First-principles data

Crystal; Symmetry; Functional; Result
Cu2Mg3Ba2; #12; DFT-r2SCAN; "mean Bader effective charge QB of Ba 0.97 e; mean Bader effective charge QB of Mg 0.84 e; mean Bader effective charge QB of Cu -2.22 e"
BaLaZn10; Pmmm; DFT-r2SCAN; "mean Bader effective charge QB of Ba 1.11 e; mean Bader effective charge QB of La 1.40 e; mean Bader effective charge QB of Zn -0.25 e"
Rh3Ni2La; #191; DFT-r2SCAN; "mean Bader effective charge QB of La 1.60 e; mean Bader effective charge QB of Ni -0.07 e; mean Bader effective charge QB of Rh -0.49 e"
Al2InY8; #71; DFT-r2SCAN; "mean Bader effective charge QB of Y 0.92 e; mean Bader effective charge QB of In -2.36 e; mean Bader effective charge QB of Al -2.51 e"
Fe10O11F9; #6; r2SCAN+U; "mean Bader effective charge QB of Fe 1.99 e; mean Bader effective charge QB of O -1.17 e; mean Bader effective charge QB of F -0.79 e"
AlZn5Au4; #12; DFT-r2SCAN; "mean Bader effective charge QB of Au -0.98 e; mean Bader effective charge QB of Zn 0.44 e; mean Bader effective charge QB of Al 1.73 e"
Y2Ni4GeSb3; P-4m2; DFT-r2SCAN; "mean Bader effective charge QB of Y 1.73 e; mean Bader effective charge QB of Ni -0.48 e; mean Bader effective charge QB of Ge -0.29 e; mean Bader effective charge QB of Sb -0.42 e"
PtPd2Ca3; #123; DFT-r2SCAN; "mean Bader effective charge QB of Ca 1.35 e; mean Bader effective charge QB of Pd -1.27 e; mean Bader effective charge QB of Pt -1.50 e"
pyrite-type ZnSe2; Pa-3; DFT-r2SCAN; "mean Bader effective charge QB of Zn 0.88 e; mean Bader effective charge QB of Se -0.44 e"
Sn6Co4Sc; #121; DFT-r2SCAN; "mean Bader effective charge QB of Sc 1.54 e; mean Bader effective charge QB of Co -0.53 e; mean Bader effective charge QB of Sn 0.10 e"
ThK2Ge2O6; #12; DFT-r2SCAN; "mean Bader effective charge QB of K 0.86 e; mean Bader effective charge QB of Th 2.82 e; mean Bader effective charge QB of Ge 1.80 e; mean Bader effective charge QB of O -1.36 e"
C2H8CoMoN2O4; #14; r2SCAN+rVV10; "mean Bader effective charge QB of N -1.15 e; mean Bader effective charge QB of H 0.23 e; mean Bader effective charge QB of Co 1.41 e; mean Bader effective charge QB of Mo 2.68 e; mean Bader effective charge QB of C 0.34 e; mean Bader effective charge QB of O -1.07 e"
EuNa4Ge2Te6; #5; r2SCAN+rVV10; "mean Bader effective charge QB of Na 0.85 e; mean Bader effective charge QB of Eu 1.45 e; mean Bader effective charge QB of Ge 0.39 e; mean Bader effective charge QB of Te -0.94 e"
CsYSeO3Cl2; #14; r2SCAN+rVV10; "mean Bader effective charge QB of Cs 0.88 e; mean Bader effective charge QB of Y 2.28 e; mean Bader effective charge QB of Se 2.10 e; mean Bader effective charge QB of Cl -0.80 e; mean Bader effective charge QB of O -1.22 e"
WTa12; #166; DFT-r2SCAN; "mean Bader effective charge QB of Ta 0.11 e; mean Bader effective charge QB of W -1.31 e"
Al3Pd2Ba2; #12; DFT-r2SCAN; "mean Bader effective charge QB of Ba 1.09 e; mean Bader effective charge QB of Pd -2.31 e; mean Bader effective charge QB of Al 0.81 e"
IrNiCoV; #47; DFT-r2SCAN; "mean Bader effective charge QB of V 1.24 e; mean Bader effective charge QB of Co 0.02 e; mean Bader effective charge QB of Ni -0.21 e; mean Bader effective charge QB of Ir -1.05 e"
ZnLiRbH4; #11; DFT-r2SCAN; "mean Bader effective charge QB of Rb 0.81 e; mean Bader effective charge QB of Li 0.89 e; mean Bader effective charge QB of Zn 0.60 e; mean Bader effective charge QB of H -0.58 e"
Ni4Cu5; I4/mmm; DFT-r2SCAN; "mean Bader effective charge QB of Ni -0.03 e; mean Bader effective charge QB of Cu 0.02 e"
C18H17N3O; #11; r2SCAN+rVV10; "mean Bader effective charge QB of C 0.21 e; mean Bader effective charge QB of H 0.09 e; mean Bader effective charge QB of O -1.27 e; mean Bader effective charge QB of N -1.31 e"
Sn2PtPd3Gd2; #156; DFT-r2SCAN; "mean Bader effective charge QB of Gd 1.67 e; mean Bader effective charge QB of Pd -0.85 e; mean Bader effective charge QB of Pt -1.34 e; mean Bader effective charge QB of Sn 0.28 e"
LaCo2SnN; Cmcm; DFT-r2SCAN; "mean Bader effective charge QB of La 1.64 e; mean Bader effective charge QB of Co 0.00 e; mean Bader effective charge QB of Sn -0.23 e; mean Bader effective charge QB of N -1.42 e"
Al2Cu3Pt3; #47; DFT-r2SCAN; "mean Bader effective charge QB of Pt -1.41 e; mean Bader effective charge QB of Cu 0.06 e; mean Bader effective charge QB of Al 2.03 e"
HgAsBr; #11; r2SCAN+rVV10; "mean Bader effective charge QB of Hg 0.37 e; mean Bader effective charge QB of As 0.09 e; mean Bader effective charge QB of Br -0.46 e"
BeTl2SiTe4; #121; r2SCAN+rVV10; "mean Bader effective charge QB of Tl 0.48 e; mean Bader effective charge QB of Be 1.54 e; mean Bader effective charge QB of Si 0.87 e; mean Bader effective charge QB of Te -0.84 e"
ScGdO3; #148; DFT-r2SCAN; "mean Bader effective charge QB of Gd 2.12 e; mean Bader effective charge QB of Sc 2.10 e; mean Bader effective charge QB of O -1.40 e"
Sr4Ru4O11; P1; DFT-r2SCAN; "mean Bader effective charge QB of Sr 1.62 e; mean Bader effective charge QB of Ru 1.59 e; mean Bader effective charge QB of O -1.16 e"
W2P3; C2/m; DFT-r2SCAN; "mean Bader effective charge QB of W 0.98 e; mean Bader effective charge QB of P -0.65 e"
Co2ZnSrF8; #10; r2SCAN+U; "mean Bader effective charge QB of Sr 1.72 e; mean Bader effective charge QB of Zn 1.53 e; mean Bader effective charge QB of Co 1.55 e; mean Bader effective charge QB of F -0.79 e"
Sc2VO8As; #119; DFT-r2SCAN; "mean Bader effective charge QB of Sc 2.19 e; mean Bader effective charge QB of V 2.27 e; mean Bader effective charge QB of As 2.85 e; mean Bader effective charge QB of O -1.19 e"
In7MgBa2; #115; DFT-r2SCAN; "mean Bader effective charge QB of Ba 1.25 e; mean Bader effective charge QB of Mg 1.34 e; mean Bader effective charge QB of In -0.55 e"
InNbFe2; #123; DFT-r2SCAN; "mean Bader effective charge QB of Fe -0.29 e; mean Bader effective charge QB of Nb 0.72 e; mean Bader effective charge QB of In -0.15 e"